Calculated properties

Compound; Symmetry; Case; Method; Remark; Result
rhombohedral In₂C₃N₆; R-3c; tin-for-indium substitution (Sn_In); r2SCAN with HSE06 band edges; -; "number of unpaired electrons in the +1 charge state 0.00; number of unpaired electrons in the 0 charge state 1; number of unpaired electrons in the -1 charge state 0.00"
chalcopyrite copper aluminum diselenide; I-42d; missing aluminum atom (v_Al); r2SCAN with HSE06 band edges; further charges may be stable; "number of unpaired electrons in the -1 charge state 2; number of unpaired electrons in the -2 charge state 1; number of unpaired electrons in the -3 charge state 0.00"
triclinic Bi₂S₆O₂₁; P-1; nitrogen-for-oxygen substitution (N_O), 2i position, fractional coordinates 0.26, 0.72, 0.44; r2SCAN with HSE06 band edges; -; "number of unpaired electrons in the +1 charge state 0.00; number of unpaired electrons in the 0 charge state 1; number of unpaired electrons in the -1 charge state 0.00"
monoclinic Al₇YN₈; Cm; missing nitrogen atom (v_N), 2a position with (x, y, z) = (0.7, 0, 0.01); r2SCAN with HSE06 band edges; further charges may be stable; "number of unpaired electrons in the +3 charge state 0.00; number of unpaired electrons in the +2 charge state 1; number of unpaired electrons in the +1 charge state 0.00; number of unpaired electrons in the 0 charge state 1; number of unpaired electrons in the -1 charge state 0.00"
Ba4Ga2O7; P21/c; interstitial O; r2SCAN with HSE06 band edges; further charges may be stable; "number of unpaired electrons in the +1 charge state 1; number of unpaired electrons in the 0 charge state 0.00; number of unpaired electrons in the -2 charge state 0.00"
scheelite-type strontium chromate; -; missing strontium atom (v_Sr); r2SCAN with HSE06 band edges; -; "number of unpaired electrons in the +2 charge state 2; number of unpaired electrons in the 0 charge state 0.00; number of unpaired electrons in the -2 charge state 0.00"
tetragonal potassium μ-oxo-bis(pentachlororuthenate(IV)) (K₄Ru₂OCl₁₀); I4/mmm; interstitial hydrogen (Hᵢ); r2SCAN+rVV10 with HSE06 band edges; further charges may be stable; number of unpaired electrons in the +1 charge state 4
tetragonal ordered Mg₀.₅Zn₀.₅Se; P-4m2; lithium-for-magnesium substitution (Li_Mg); r2SCAN+rVV10 with HSE06 band edges; -; "number of unpaired electrons in the +1 charge state 0.00; number of unpaired electrons in the 0 charge state 1; number of unpaired electrons in the -1 charge state 0.00"